Calculated properties

Calculations on the recoil ejection of O from the surface of α-Al2O3(0001) after fluorination, with 15.3 bridging F per nm² (cell 1.37 nm², 0 K, O lying 2.07 Å below the highest atom (4 O-Al bonds to the surface) recoiling with 20.51 eV at 25° from the outward normal, azimuth random and open, single trajectory) with r²SCAN molecular dynamics yield a maximum restoring force on the O atom of 13.88 eV/Å, a height gained by the oxygen atom at the force maximum of 1.18 Å, an exit angle relative to the surface normal as the oxygen breaks free of 10 °, a lateral translational energy of O upon detachment from the surface of 0.02 eV, a total kinetic energy of the slab atoms at the moment the O comes clear of 5.28 eV and a largest slab-atom displacement at the moment the ejected O comes clear of 0.46 Å. With rev-vdW-DF2, we obtain for Al bearing 2 CH3CH(CH2)CH3 ligands, adsorbed on the mixed Al–Ru-terminated (110) facet of RuAl a q_Bader(ads) of 0.65 e, a ΔΦ upon adsorption (1 adsorbate per 1.01 nm²) of -0.70 eV and a maximum harmonic vibrational wavenumber of the adsorbate of 3001 cm-1. With ωB97M-V/SMD//B3LYP-D4 with 12 explicit outer waters and a learned potential's vibrations, we obtain for the aqueous conversion of [La(NO3)(OH)(H2O)6]⁺ (square antiprismatic, singlet, ligand bound by 1 O) to [La(NO3)(OH)(H2O)5]⁺ (dodecahedral, singlet, ligand bound by 2 O) (balanced by liquid water; ligand, in any protonation state: nitrate) (remark: not checked against measurements; unsure by about 10 kJ/mol) a standard Gibbs energy change at 25 °C of 18.0 kJ mol⁻¹. Calculations on B(Be) in wurtzite beryllium oxide (μ_tot(q = 0) = 1 μB, μ_tot(q = -1) = 0 μB) with HISS (remark: one charge is never the lowest (negative U); this method missed its lab check) yield a (1-/0) CTL above the VBM of 7.50 eV and a (1-/0) CTL below the CBM of 3.35 eV. Calculations on a surface Hf atom (bonded to 7 O, and to F of the adsorbate; 2.4 Å below the adsorbate-free surface's top heavy atom) beside intact adsorbed MoF6 on hydroxylated (-111) facet of m-HfO2 bearing 2.3 terminal and 2.3 bridging OH groups plus 2.3 adsorbed H2O per nm² (θ = 0.76 nm⁻²) with r²SCAN ΔSCF on r²SCAN+rVV10 geometries (remark: its lab check passed, but had no case like this; a bond of the surface opens; less sure for a transition metal in a compound) yield a XPS chemical shift of Hf 4f7/2 from the substrate component of 0.52 eV, a Hf 4f7/2 XPS shift due to initial-state effects, measured from the substrate's own peak of 0.44 eV and a final-state relaxation term in BE(Hf 4f7/2) − BE(substrate Hf 4f7/2) of 0.08 eV. With r²SCAN on PBEsol geometries, we obtain for F randomly substituted for Ni in nickel monoaluminide [Pm-3m] (Ni-site fraction 24%, overall site fraction 11.8/100) (remark: the lattice partly rebuilt itself on relaxing) a density of states at the Fermi level of 0.31 states/(eV atom). With r²SCAN+rVV10 on rev-vdW-DF2 geometries, we obtain for an ordered monolayer of the phosphonic acid C18H39O3P (R-PO(OH)2 → RPO3* + H2, R = octadecyl) on clean Au(111) (remark: this kind of calculation missed its lab check; without the herringbone reconstruction) an energetically most favorable coverage on a per-molecule basis (out of 3.43, 3.92 and 4.58) of 4.58 molecules/nm². Calculations on the aqueous oxidation of the Si-H bond of Si(OSiH3)3-H (a cluster model of silicon's native oxide) by H2SO5 (3 further explicit waters, etchant at 1 mol/L, its parts already together, multistep oxidation) with r²SCAN-D4/SMD//B3LYP-D4 (remark: this method missed its lab check; the change with temperature is unreliable) yield a log10 of the per-bond transition state theory rate in s⁻¹ at 80 °C with 1 M preformed etchant complex of -1.4 and a log10 of the per-bond transition state theory rate in s⁻¹ at 130 °C with 1 M preformed etchant complex of -0.8. Calculations on Mo on Zn's site in MgZnSe2 [P-4m2] (an ordered alloy, with the pure elements as reservoirs) with rev-vdW-DF2 with HSE06 band edges (remark: not checked against measurements) yield an E_form (EF at midgap) of 3.44 eV and a most stable charge state with the Fermi level at midgap of 1 e. With HSE, we obtain for the Ga(Ge)–V(O) pair in argutite (germania) (charge 0, spin 1/2, about Cs symmetry, nucleus: O with 3 Ge at 1.86 to 1.91 Å, 1.91 Å from the atom with the most spin) (remark: this charge is never the stable one) a ¹⁷O A-tensor eigenvalue of smallest magnitude of -44.8 MHz, a ¹⁷O A-tensor eigenvalue of intermediate magnitude of -44.9 MHz, a ¹⁷O principal hyperfine coupling constant (largest in magnitude) of -68.5 MHz and a core-polarisation term of the isotropic ¹⁷O HFCC of 5.54 MHz. With transition-state theory with Eckart tunneling on ωB97M-V//ωB97X-D3(BJ), we obtain for the homogeneous gas reaction WO2Cl2 + H2S → WO(OH)(SH)Cl2 (addition route) (remark: not checked against measurements; may be far slower at low pressure) a log10 of the ratio of reaction rate to collision rate at 100 °C in the high-pressure limit of -14.0, a log10 of the ratio of reaction rate to collision rate at 200 °C in the high-pressure limit of -12.1, a log10 of the ratio of reaction rate to collision rate at 300 °C in the high-pressure limit of -10.8 and a log10 of the ratio of reaction rate to collision rate at 400 °C in the high-pressure limit of -9.9. With r²SCAN+rVV10, we obtain for the reaction O(surface) + 2 HF(g) → 2 F(surface) + H2O(g) on anatase TiO2(001) fluorinated to 4.7 terminal F per nm², following replacement of 3.1 O per nm² with 2 F apiece (in-plane supercell area: 1.28 nm2) (remark: not checked against measurements; a rebuilt layer, which a real surface needn't reach) a mean differential reaction energy over the range from zero to this coverage of -1.53 eV and an average ΔE of reaction over the coverage range from 2.3 per nm² to the present coverage of -1.47 eV. Calculations on BP (F-43m) with Te on 6.25% of the P sites (2.7×10²¹ cm⁻³) (periodic array of neutral dopants, at the undoped r2SCAN lattice, no spin-orbit coupling) with r²SCAN (remark: the same calculation in HSE06 missed its lab check) yield a Fermi level position with respect to the valence band edge (EF − Ev) of 1.798 eV, an electron optical mass of 0.444 m_0 and a bare plasma frequency ωp of 2.88 eV. Calculations on the reaction In-O-H* + SiH3(NiPr2) → In-O-SiH3* + HNiPr2 (next cycle's ligand exchange; following O-H* + InMe3 → O-InMe2* + CH4 and then O-InMe2* + H2O → O-InMe(OH)* + CH4 and then O-InMe(OH)* + H2O → O-In(OH)2* + CH4; the grafted In is bonded to one O and one OH of the surface) on α-cristobalite SiO2(101) surface with 4.9 single silanol groups/nm² (computational cell spanning 1.63 nm^2) with HSE06-D3(BJ)//r²SCAN+rVV10 with a ωB97M-V cluster correction (remark: not checked against measurements; the starting surface has a lower form) yield a binding energy of the reactant to the surface (negative if bound) of -0.59 eV. Calculations on the ruthenium impurity atom on the (111) facet of rhodium metal [Fm-3m] (Ru adsorbed at a terrace fcc site, one atom every 8.0 Å along the step direction, unreconstructed stepped (332) surface with 12.3 Å wide terraces separated by close-packed, {111}-microfaceted B steps) with GGA-PBEsol yield a height relative to the unrelaxed terrace of 1.63 Å and a shortest Ru-Rh interatomic distance of 2.32 Å. With HSE, we obtain for Zn on Si's site near the interface of amorphous SiO2 on amorphous InGaZnO4 (model 2) (5.7 Å into the amorphous SiO2 from interface 2, at a site bonded to 4 O) (remark: one site in one model) a net magnetic moment (spin only) in charge state -2 of 0.00 μ_B, a Zn–O bond length, the shortest bond of the Zn atom, in charge state -2 of 1.911 Å and an IAO partial charge on Zn (charge state -2) of 1.54 e. Calculations on a surface Ta atom (bonded to 5 N, and to O of the adsorbate; 0.3 Å below the adsorbate-free surface's top heavy atom) beside reacted MoOCl4 (split into Cl4Mo (on N and Ta) and O (on Ta)) on bare, distorted (100) surface of cubic TaN (θ = 0.65 nm⁻²) with r²SCAN on r²SCAN+rVV10 geometries (remark: the thin slab distorts; the surface is metastable, as it has a lower form; other products may be lower) yield a net Bader charge of the tantalum atom in the ground state of 2.44 e and a Bader charge of Ta with the core hole (hole charge included) of 2.01 e. With r²SCAN, we obtain for Ca on Zr's site next to Nb on Zr's site in monoclinic ZrO2 [P21/c] (charge -1) (remark: such values missed their lab check) an O 1s XPS binding energy shift from the pristine host (initial-state approximation, one atom 4.2 Å away from the defect center) of -0.43 eV. Calculations on the band of the symmetric C-H stretch of CH3 bonded to N (mixed with the antisymmetric C-H stretch of CH3 bonded to N; 8 modes per cell) at the reacting site after the step Hf(NMe2)4 → Hf(NMe2)3* + NMe2* on clean Al(111) (slab model with a cell area of 1.1 nm²) with r²SCAN+rVV10 (remark: such values missed their lab check in r2SCAN+rVV10; the product may have lower forms) yield a harmonic vibrational frequency of the band's lowest mode of 2894 cm-1 and a highest harmonic normal-mode frequency within the band of 2964 cm-1. Calculations on AlCl3 on CH3-covered, Al-terminated Al3Ta(110) (CH3 coverage 8.6 nm⁻²) (periodic surface cell of 1.4 square nanometres) with rev-vdW-DF2 (remark: an adsorbed state may be short-lived; the layer has a lower arrangement that the search missed) yield a q_Bader(ads) of -0.04 e, an adsorption-induced work function shift Δφ of 0.94 eV and a maximum harmonic vibrational wavenumber of the adsorbate of 548 cm-1. With r²SCAN, we obtain for the substitutional Ta-S pair (both on Cu sites) in copper [Fm-3m] (108 sites, pair separation 3.94 Å, site-to-site distance 3.57 Å, zero shared host neighbours) an excess relaxation volume of the pair over the two separated defects combined of 1.2 Å3, a largest displacement among the host lattice atoms of 0.08 Å, a Bader charge on Ta of 1.15 e, a shortest Ta-Cu interatomic distance of 2.57 Å, an off-centre shift of tantalum relative to its lattice site of 0.05 Å and a Bader charge on S of -0.72 e. With PBE0-D3(BJ)/SMD//B3LYP-D4, we obtain for the wet-etch step in which H3PO4 in water breaks the Si-N bond of the SiBN cluster model SiF3-NHBH2 (3 additional explicit water molecules, 1 M etchant, associative mechanism) (remark: this method missed its lab check; in ωB97M-V/SMD it lies below a neighboring minimum, so is no barrier from that side) a relative Gibbs energy of TS3 (Si-N scission, 25 °C, separated reactants = 0) of 30.0 kJ mol⁻¹. With r²SCAN, we obtain for gold hopping between interstitial positions in sinoite (disilicon dinitride oxide) (path: the lowest for long-range travel along one line, charge +1) (remark: not checked against measurements) a lowest eigenvalue of the saddle-point elastic dipole tensor relative to the orientation-averaged ground state (positive for lattice expansion) of 0.3 eV, an intermediate principal value of the saddle-point elastic dipole tensor relative to the orientation-averaged ground state (positive = expansive) of 3.5 eV and a largest principal value of the saddle-point elastic dipole tensor relative to the orientationally averaged ground-state dipole tensor (positive for lattice expansion) of 8.8 eV. Calculations on a single Bi adatom on bare WC(0001), ending in W with RPBE (remark: the same calculation in r2SCAN+rVV10 missed its lab check on metal adatoms) yield an adsorption energy relative to the free atom (negative = bound) of -3.481 eV. Calculations on the reaction Hf-O + NH3 → Hf-NH2 + H-O of one molecule with one Hf-O bond in amorphous La2Hf2O7 (at one 2.02 Å bond picked as typical, with the attacked Hf bonded to 6 O, and the leaving O to 2 Hf and 1 La at angles of 104° and 138° to the bond) with rev-vdW-DF2 on r²SCAN+rVV10 geometries (remark: not checked against measurements; a learned potential made the glass; other bonds change too; the search is unsure in glasses with a metal) yield a reactant complex energy with respect to the isolated molecule and the empty glass of 1.22 eV. Calculations on the Mg(In)–Sn(In) pair in c-indium(III) oxide (charge +1, spin 1/2, on the In site with 6 O at a mean 2.18 Å and the In site with 6 O at a mean 2.19 Å, about C1 symmetry, nucleus: Sn with 6 O at 2.06 to 2.10 Å, part of the defect, 5.13 Å from the atom with the most spin) with HSE (remark: the isotropic part lacks core polarization) yield an isotropic ¹¹⁹Sn hyperfine coupling constant A_iso of 3.54 MHz and a ¹¹⁹Sn dipolar hyperfine coupling T (A∥ = a_iso + 2T) of -0.27 MHz. Calculations on Ca on Ga's site next to interstitial Li in wurtzite GaN [P63mc] (charge 0) with r²SCAN (remark: such values missed their lab check) yield a N 1s XPS binding energy shift from the pristine host (initial-state approximation, one atom 0.2 Å away from the defect center) of -0.78 eV, a N 1s XPS binding energy shift from the pristine host (initial-state approximation, one atom 3.1 Å away from the defect center) of 0.17 eV, an initial-state chemical shift of the N 1s binding energy with respect to the defect-free host, averaged over 2 atoms located 3.2 Å from the center of the defect of 0.22 eV, a nitrogen 1s initial-state chemical shift in binding energy, referenced to the perfect lattice and averaged over the 2 atoms in the lower-valued of 2 distinct sets lying 3.5 Å from the centre of the defect of -1.11 eV, an initial-state N 1s core-level binding energy shift relative to the pristine crystal for an atom 3.5 Å from the defect center (higher value of 2 inequivalent site types at that distance) of -1.03 eV and a N 1s XPS binding energy shift from the pristine host (initial-state approximation, one atom 4.3 Å away from the defect center) of 0.30 eV. Calculations on Tc(Si) in beta-silicon nitride (μ_tot(q = -3) = 0 μB, μ_tot(q = -4) = 1 μB, q = -4 in a metastable atomic configuration) with HISS (remark: one charge is never the lowest (negative U); an unsure charge correction; such barriers missed their lab check, and real ones can be far lower) yield a classical electron-capture energy barrier from the crossing of the configuration-coordinate curves, initial charge -3 of 0.18 eV and an activation barrier for capture of an electron at charge -3, Marcus model of 0.17 eV. Calculations on an O atom (bonded to 1 In and 3 Zn; 2.93 Å from the defect) at interstitial H (charge +1; as a hydroxyl; nearest metals Zn at 2.4 Å, Zn at 2.4 Å, Zn at 2.6 Å, Zn at 2.6 Å and In at 2.7 Å) in amorphous In-Zn oxide (In:Zn = 1:5) with r²SCAN (remark: such values missed their lab check; a learned potential made the glass) yield a ¹⁷O quadrupole coupling constant (C_Q) of 1.14 MHz and an electric field gradient asymmetry parameter of 0.66. With ωB97M-V//r²SCAN+rVV10, we obtain for the reaction Cu(PMe3)* + Br* → Cu vacancy + CuBr(PMe3)(g) at a top Cu atom (originally bonded to 3 Br) on (110) CuBr surface (in-plane supercell area: 1.78 nm2) (remark: not checked against measurements; the whole slab distorted, so it may not be the real surface) an energy change on desorption of the etch product of 2.09 eV. With RPBE on r²SCAN+rVV10 geometries, we obtain for (001)-oriented polar orthorhombic ZrO2 (space group Pca2_1) between short-circuited (111)-oriented palladium electrodes (8 cation layers thick, fcc Pd strained to match the film, abrupt interfaces, single domain, polarization referenced to cubic fluorite) (remark: not checked against measurements; the electrode is strained by up to 5.9%) an electric field in the film perpendicular to the interfaces (positive in the polarisation direction) of 3.7 MV/cm. Calculations on a single Co adatom on Mo(110) with Ga in a quarter of its top layer with transition-state theory on PBEsol with r²SCAN+rVV10's prefactor (remark: not checked against measurements; the added element's arrangement is assumed; the prefactor is assumed, and may be tenfold off) yield a per-path rate constant for adatom exchange with a surface atom at 25 °C of 18 s⁻¹, a per-path rate constant for adatom exchange with a surface atom at 100 °C of 2900 s⁻¹, a per-path rate constant for adatom exchange with a surface atom at 250 °C of 960000 s⁻¹ and a per-path rate constant for adatom exchange with a surface atom at 400 °C of 2.4e+07 s⁻¹.